Simulation summary

Compound, Symmetry, System, Theory, Remark, Result
Al2SiO5 glass, -, "reaction Al-O + H2 → Al-H + H-O of one molecule with one Al-O bond, at one 1.7 Å bond picked for a low transition state and for a low product, with the attacked Al bonded to 4 O, and the leaving O to 2 Al at an angle of 126° to the bond", r2SCAN+rVV10, a learned potential made the glass; the attacked bond doesn't fully break, zero-point energy correction to the reaction energy (relative to the free gas and the empty glass) 0.22 eV
amorphous In-Ga oxide (In:Ga = 2:1), -, "O atom (bonded to 4 In at 2.14 to 2.29 Å), defect-free, quenched sample 6", r2SCAN with semicore states, such values missed their lab check; a learned potential made the glass, NQCC C_Q for ¹⁷O -3.09 MHz
rock-salt ZnO co-doped with 8.33 at.% Na and 8.33 at.% Y (cation basis), -, "stress-free, one quasi-random Zn40Na4Y4O48 cell", r2SCAN meta-GGA, not checked against measurements, a lattice parameter 4.347 Å
α-quartz SiO2, "P3221, no. 154", "Li interstitial defect adjacent to substitutional Zr on the Si site, charge 0, spin 1/2, about C2 symmetry", r2SCAN on HSE06 geometries, -, spin population summed over all Li atoms 0.01 electrons; spin population summed over all O atoms 0.31 electrons; spin population summed over all Si atoms 0.02 electrons; spin population summed over all Zr atoms 0.66 electrons
regular Si-O bond adjacent to the HfSiO4/Si(001) interface, -, "0.1 Å into the Si from interface 1, the upper (001) face of Si against HfSiO4, total charge 0, reaction: among the atoms of Si-O + H2O, a step that breaks O-H and forms Si-O and O-H", HSE06 hybrid DFT, one path at one site in one model; not checked against measurements, reaction energy ΔEr (EFS − EIS) 1.15 eV
fcc Ag, -, "diffusion of Ag-site Pt via Ag vacancies, path: the lowest for long-range travel", GGA-PBEsol, a rival form or path lies close; this method missed its lab check, "activation energy for migration under hydrostatic strain, volume change -1.5% 1.357 eV; activation energy for migration under hydrostatic strain, volume change +1.5% 1.295 eV; migration energy at -2% biaxial strain in the (111) plane for the most favorable orientation 1.330 eV; migration energy at +2% biaxial strain in the (111) plane for the most favorable orientation 1.253 eV; diffusion barrier for the most favourable orientation under uniaxial [100] loading, strain -1% 1.296 eV; diffusion barrier for the most favourable orientation under uniaxial [100] loading, strain +1% 1.256 eV"
decomposition of adsorbed MoBr4 to adsorbed MoBr3 and adsorbed Br on silicon-terminated Mo3Si(110) with 8.9 preadsorbed silicon atoms per square nanometer, -, 1.35 nm² cell, optB88-vdW//rev-vdW-DF2, the same calculation in rev-vdW-DF2 missed its lab check on clean surfaces' barriers; the saddle has no imaginary mode on a rigid slab, energy of the activated complex relative to the reactant in the gas phase -2.40 eV
In-Zn-O in the amorphous phase (In:Zn at. ratio 5:1), -, "O atom (bonded to 3 In; 3.52 Å from the defect) at an O vacancy holding two H (charge +2; as one H on metal and a hydroxyl; the missing O was bonded to 3 In; nearest metals In at 2.0 Å, In at 2.1 Å, In at 2.3 Å, Zn at 3.4 Å and In at 3.6 Å)", r2SCAN meta-GGA, "not checked against measurements; a learned potential made the glass; without the cell's charged background, about 0.2 eV higher per unit of positive charge; with the core hole its sign may differ", "O 1s binding energy shift without final-state effects, relative to the O average in the defect-free film 0.09 eV; initial-state O 1s core-level binding energy shift relative to the same atom in the defect-free structure 0.14 eV"